Computed values

InBi (Pmmn)
functional: WC
DOS(E$_F$): 0.464 states/eV per atom

WReS$_2$Se$_2$ (P$\bar{6}$m2), under 4 GPa pressure
functional: SCAN
remark: doubtful
DOS(E$_F$): 0.325 states/eV per atom

ZrSiGeC (R3m)
functional: PBE
DOS(E$_F$): 0.302 states/eV per atom
average v$_F$: 4.867 10⁵ m/s

HfFeSe (F-43m), +2.4% uniaxial strain along [111], other dimensions held
functional: rSCAN
DOS(E$_F$): 0.054 states/eV per atom